DFT results

With r2SCAN+rVV10, we obtain for a neutral Ga atom on Si's site in H-terminated Si(001)-(2×1) under +3.0% biaxial strain (surface cell area 2.51 nm²) a bond-averaged d(Ga–host) for Ga in the surface atomic layer of 2.47 Å, an average Ga–host bond length for Ga in the second atomic layer of 2.44 Å, a mean length of the Ga atom's bonds to the host (in the third atomic layer (between the dimer rows)) of 2.44 Å, a mean length of the Ga atom's bonds to the host (in the third atomic layer (under a dimer row)) of 2.41 Å, a mean length of the Ga atom's bonds to the host (in the fourth atomic layer (between the dimer rows)) of 2.43 Å and a mean length of the Ga atom's bonds to the host (in the fourth atomic layer (under a dimer row)) of 2.40 Å.
With HSE06-D3(BJ)//r2SCAN+rVV10 with a ωB97M-V cluster correction, we obtain for the reaction Si2H5* + H* → SiH2* + SiH4(g) (elimination from an adsorbed fragment; the group's SiH3 leaves with the other site's H, and its Si atom bonds to that site) at two bonded surface atoms (Ge-Si2H5 and Ge-H) on otherwise hydrogen-terminated Si(110) surface (1.25 nm² surface cell) (remark: not checked against measurements) an E(separated products) − E(initial state) of 1.66 eV, a reaction energy (to the adsorbed products, before desorption) of 1.44 eV and a gaseous product desorption energy of 0.22 eV.
With r2SCAN molecular dynamics, we obtain for one impact of a neutral 25 eV Cl atom on adsorbate-free monoclinic HfO<sub>2</sub>(-111) (incident along the normal, aimed at a point 0.1 Å from the highest Hf atom, on a line that passes 1.69 Å from O at the top and 0.10 Å from Hf 0.9 Å below the top, slab at 0 K, depths below the host's highest atom, negative above it) (remark: one trajectory, not a mean) a depth of the impinging particle after 33.9 fs of simulation time of -0.76 Å, a depth of the impinging particle after 42.1 fs of simulation time of -1.39 Å, a depth of the impinging particle after 50.1 fs of simulation time of -2.02 Å and a depth of the impinging particle after 58.3 fs of simulation time of -2.64 Å.
Calculations on one Mg atom on free-standing monolayer 1T-ZrS2 with two S vacancies, one in each face and as close as they can be (where it lands) with r2SCAN+rVV10 yield a Bader effective charge of Mg, positive for electron loss of 0.86 e, a nearest-neighbor Mg–S distance of 2.49 Å and a nearest-neighbor Mg–Zr distance of 3.07 Å.
With transition-state theory on HSE06-D3(BJ)//r2SCAN+rVV10, we obtain for MoF6 adsorbed on a full inhibitor layer of ethanol (bound by EtOH + OH* → C2H5O* + H2O; 3.4 per nm²), less one molecule per cell, on non-crystalline SiO<sub>2</sub> with 4.1 surface OH groups per square nanometer (1.45 nm² surface unit cell, gas-phase pressure of 10 Pa) (remark: not checked against measurements; one patch of a glass that a learned potential made; the slab has a lower form; with estimated vibrations) a log10 of the equilibrium fractional coverage by the intact molecule at 400 °C, ignoring reactions of -9.5.
With ωB97X-D3(BJ), we obtain for gaseous Mo(EtCp)(NO) (name: (ethylcyclopentadienyl)(nitrosyl)molybdenum) (remark: a ground state's spin is unsure) a charge on the Mo atom from Hirshfeld population analysis (HPA) of 0.45 e, a Hirshfeld fragment charge q(EtCp) of -0.07 e, a Hirshfeld charge on the nitrosyl ligand of -0.38 e, a spin population (Hirshfeld) of the molybdenum atom of 2.08, a Hirshfeld spin population on the ethylcyclopentadienyl ligand of 0.24 and a Hirshfeld spin population on the nitrosyl ligand of -0.32.
With DD-RSH-CAM, we obtain for a substitutional In impurity at the Ta site (In<sub>Ta</sub>) in ferroelectric LiTaO<sub>3</sub> an In–O nearest-neighbour bond length for charge +4 of 1.98 Å, an In off-site displacement, q = +4 of 0.53 Å, an In–O nearest-neighbour bond length for charge +3 of 2.00 Å, an In off-site displacement, q = +3 of 0.40 Å, an In–O nearest-neighbour bond length for charge -1 of 2.07 Å and an In off-site displacement, q = -1 of 0.13 Å.
With PBE0-D3(BJ)//ωB97X-D3(BJ), we obtain for the gas-phase dissociative ionization e⁻ + BMe2(OiPr) → BMe(OiPr) + CH3⁺ + 2 e⁻ (remark: not checked against measurements) a thermochemical threshold at 0 K of 14.21 eV.
With r2SCAN+rVV10, we obtain for an unsupported (110) nanosheet comprising 8 cationic layers of orthorhombic Pca21-ZrO<sub>2</sub> (polar axis along c, 5 H<sub>2</sub>O adsorbed on each surface per 37 Å² cell) (remark: not checked against measurements; some molecules are loosely bound and turn easily; sensitive to the arrangement of H; the k-mesh can miss a band edge) an ionization energy averaged over both surfaces of 5.83 eV, a mean of the top- and bottom-surface EAs of 1.29 eV and a calculated E<sub>gap</sub> (counting any surface states) of 4.54 eV.
Calculations on the reaction MoO2Cl2 → MoO2Cl2* (between the inhibitors) at a full inhibitor layer of butylamine (bound by BuNH2 → C4H10N* + ½ H2; 5.6 per nm²) on bare TiN(100) slab (1.78 nm² surface unit cell) with rev-vdW-DF2//r2SCAN+rVV10 (remark: not checked against measurements; the top may be a constrained point on the way into the layer) yield a ΔE‡ relative to the separated reactants of 0.15 eV and an E<sub>a</sub> from the adsorbed state of 0.70 eV.
With RPBE//rev-vdW-DF2, we obtain for the surface dissociation step SiHCH₃* + * → SiCH₃* + H* on Co/Si-terminated CoSi(100) (remark: the top lies below the separated reactants or products) an activation energy (E<sub>a</sub>) relative to the adsorbed reactant state of 0.19 eV.
With optB88-vdW//rev-vdW-DF2, we obtain for ZnCl<sub>2</sub> on Rh(111) (remark: the same calculation in rev-vdW-DF2 missed its lab check; some starts fell apart, so it may be short-lived) an adsorption energy E<sub>ads</sub> (negative = bound) of -1.90 eV and a formation energy with Zn(s), HCl(g) and H<sub>2</sub>(g) as reference states of -2.78 eV.
Calculations on the gas-phase ion-pair formation e⁻ + HfCp(NH2) → HfCp⁺ + NH2⁻ + e⁻ with CCSD(T)//ωB97X-D3(BJ) (remark: not checked against measurements; a ground state's spin is unsure) yield a thermochemical threshold at 0 K of 9.82 eV.
With PBEsol, we obtain for the band of the twist of BH2 bonded to Ge and Si (mixed with the wag of H bonded to B and Si; one mode per cell) at the reacting site after the step B2H6(g) → BH3* + BH3(g) (at the two atoms of one dimer (bare Si and bare Ge)) on Si(001)-(2×1) surface terminated with hydrogen except at the reaction site (2.4 nm² supercell) (remark: not checked against measurements; the product may have lower forms; rough, from few k-points) an infrared band strength per cell, summed over the two in-plane axes of 1.3 km/mol.
Calculations on a substitutional Ti impurity at the C site (Ti<sub>C</sub>) in 4H-SiC (space group P6<sub>3</sub>mc, No. 186) (4H phase, off-center Ti_C(h) in the +2 charge state, akin to a vacancy-interstitial complex) with HSE06 (remark: from a small supercell, whose images affect the defect strongly) yield a distance r(Ti–C) to the 2 nearest C atoms adjacent to Ti or to its site before relaxation of 2.13 Å, a longitudinal force constant between Ti and each of the 2 nearest C atoms neighboring it or its starting site of 7.9 eV/Å², an interatomic distance between Ti and the closest of the silicon atoms neighboring it or its unrelaxed position of 2.22 Å, a Ti–Si stretching force constant for the nearest Si among the neighbors of Ti and of its initial site of 16.4 eV/Å², a distance r(Ti–Si) for the 2nd to 3rd nearest of the Si atoms adjacent to Ti or to its site before relaxation of 2.32 Å and a longitudinal force constant between Ti and each of the 2nd to 3rd nearest Si atoms neighboring it or its starting site of 12.4 eV/Å².
Calculations on HfO<sub>2</sub> in the orthorhombic Pbcn structure with 6.25% Gd and 6.25% Nb substitution on the cation sublattice (cell and ions relaxed to zero stress, single Hf<sub>28</sub>Gd<sub>2</sub>Nb<sub>2</sub>O<sub>64</sub> SQS cell) with r2SCAN+rVV10 yield an average Bader charge of Gd of 2.23 e, an average Bader charge of Hf of 2.74 e, an average Bader charge of Nb of 2.90 e and an average Bader charge of O of -1.36 e.
With scalar-relativistic r2SCAN, we obtain for an isolated system of one neutral sodium atom and one neutral yttrium atom (lowest electronic state located, positive if the negative end points away from Y) an electric dipole moment μ(r = 3 Å) of -0.54 D.
With PBEsol, we obtain for perovskite SrTiO<sub>3</sub> with 1 Sc_Ti and 1 Ta_Ti substitutions in 4 formula units (lowest-energy configuration found, zero stress, space group P1, pseudocubic axes with a ≤ b ≤ c) (remark: the same calculation in PBEsol on the r2SCAN+rVV10 structure missed its lab check) an electronic contribution to the permittivity along a of 5.29, a bb component of the electronic dielectric tensor of 5.30 and an optical-frequency dielectric constant for E ∥ c of 5.39.
Calculations on a Cl atom (in HCl, which has no bond to the surface; bonded to H; accepting an H bond from O, donating an H bond to O) of reacted PCl3 (split into Cl2P (on O) and HCl (with H from the slab, with no bond to the surface)) on hydroxylated α-Al2O3(0001), with 15.3 bridging OH per nm² (coverage 0.73 per nm²) with r2SCAN ΔSCF on r2SCAN+rVV10 geometries (remark: its lab check passed, but had no case like this; other products may be lower) yield a Cl 2p3/2 core-electron binding energy (CEBE) from the adsorbate-free substrate's vacuum level on a scale anchored to one measured line of 202.93 eV.
Calculations on the gas-phase reaction Te(SiH3)Cl → TeCl + SiH3 with CCSD(T)//PBE0-D3(BJ) (remark: spin-orbit coupling is treated only roughly) yield a bond dissociation enthalpy, ΔH_298 of 246.0 kJ mol⁻¹.
With one-shot HSE06 on r2SCAN+rVV10 orbitals and geometries, we obtain for a free-standing (0001) film of 8 cation layers cut from layered hexagonal (P63/mmc) AlN (3.3 x 3.3 x 4.1 Å reference cell for hkl, uncovered surfaces) (remark: not checked against measurements; the k-mesh can miss a band edge) an ionization energy averaged over both surfaces of 5.94 eV, a mean of the top- and bottom-surface EAs of 1.45 eV and a calculated E<sub>gap</sub> (counting any surface states) of 4.49 eV.
With r²SCAN, we obtain for an In atom (bonded to 6 O; 3.80 Å from the defect) at an O vacancy (charge 0; the missing O was bonded to 3 In and 1 Zn; nearest metals In at 1.7 Å, In at 2.1 Å, Zn at 2.4 Å, In at 2.7 Å and Zn at 3.1 Å) in amorphous mixed oxide of indium, gallium and zinc in the atomic proportions 4:2:3 (remark: not checked against measurements; a learned potential made the glass; it may ionize in a larger cell; with the core hole its sign may differ) an initial-state indium 1s core-electron binding energy minus its mean value in the film without defects of -0.21 eV and an In 1s binding energy shift in the initial-state approximation, relative to the same atom without the defect of 0.14 eV.
Calculations on interstitial H at the Σ3 (112)[1-10] symmetric tilt grain boundary in CsCl-type RhAl (one solute atom per 0.87 nm²) with PBEsol (remark: not checked against measurements) yield a change in Griffith work of interfacial separation per solute atom (Rice-Wang, negative if embrittling), solute at the energetically preferred site on either fracture surface of -0.68 eV.
With r²SCAN, we obtain for an O atom (bonded to 2 In and 2 Zn; 3.14 Å from the defect) at interstitial H (charge +1; as a hydroxyl; nearest metals Zn at 2.5 Å, Zn at 2.5 Å, Zn at 2.6 Å, Zn at 2.6 Å and Zn at 2.6 Å) in amorphous ternary oxide containing indium and zinc in a mole ratio of 1 to 3 (remark: such values missed their lab check; a learned potential made the glass; includes a lasting rearrangement of the glass) an oxygen-17 quadrupolar coupling C_Q of 1.61 MHz and an asymmetry parameter of the nuclear quadrupole interaction of 0.39.